First-principles data

## ScCoNiZn (space group F4̄3m, no. 216)
r²SCAN results
CIELAB lightness L*: 81
CIELAB a*: -1
b* (CIELAB color): 6
C*_ab: 6

## Ba₃Sn₄Bi₄ (space group Immm, no. 71)
r2SCAN+rVV10 results
CIELAB lightness L*: 78
CIELAB a*: 0.00
b* (CIELAB color): 1
C*_ab: 1

## La₃Au₂Al₇ (space group R3̄m, no. 166)
r²SCAN results
CIELAB lightness L*: 83
CIELAB a*: 0.00
b* (CIELAB color): 1
C*_ab: 1

## Sr₂Ir₄SnAs₃ (space group P4̄m2, no. 115)
r²SCAN results
CIELAB lightness L*: 74
CIELAB a*: 4
b* (CIELAB color): 5
C*_ab: 6

## LaNiRuB₂ (space group I4̄m2, no. 119)
r²SCAN results
CIELAB lightness L*: 77
CIELAB a*: -1
b* (CIELAB color): 6
C*_ab: 6

## Sr₂ScZn₃Sn₄ (space group P4̄m2, no. 115)
r²SCAN results
CIELAB lightness L*: 76
CIELAB a*: 0.00
b* (CIELAB color): 2
C*_ab: 2

## ScHf₂AgN (space group P4/mmm, no. 123)
r²SCAN results
CIELAB lightness L*: 74
CIELAB a*: 1
b* (CIELAB color): -3
C*_ab: 4

## VMn₂As (space group Fm3̄m, no. 225)
r²SCAN results
CIELAB lightness L*: 81
CIELAB a*: 3
b* (CIELAB color): 2
C*_ab: 4

## ScZrSnC (space group P63mc)
r²SCAN results
CIELAB lightness L*: 77
CIELAB a*: 0.00
b* (CIELAB color): 4
C*_ab: 4

## ZrNi₂Pt (space group Cmcm, no. 63)
r²SCAN results
CIELAB lightness L*: 82
CIELAB a*: 0.00
b* (CIELAB color): 1
C*_ab: 1

## Sc₂GeTe (space group R3m, no. 160)
r²SCAN results
CIELAB lightness L*: 71
CIELAB a*: -1
b* (CIELAB color): -3
C*_ab: 3

## Ti4WCo5 (space group P4/mmm)
r²SCAN results
CIELAB lightness L*: 76
CIELAB a*: 2
b* (CIELAB color): -4
C*_ab: 4

## Mg3InN (space group Pm-3m)
r²SCAN results
CIELAB lightness L*: 81
CIELAB a*: 7
b* (CIELAB color): 20
C*_ab: 21

## MgBi₂ (space group Cmcm, no. 63)
r2SCAN+rVV10 results
CIELAB lightness L*: 86
CIELAB a*: 0.00
b* (CIELAB color): 5
C*_ab: 5

## SrNiIn5 (space group P4/mmm)
r²SCAN results
CIELAB lightness L*: 87
CIELAB a*: -1
b* (CIELAB color): 1
C*_ab: 1

## Ca₃InGa₂ (space group P4/mmm, no. 123)
r²SCAN results
CIELAB lightness L*: 83
CIELAB a*: 5
b* (CIELAB color): 11
C*_ab: 12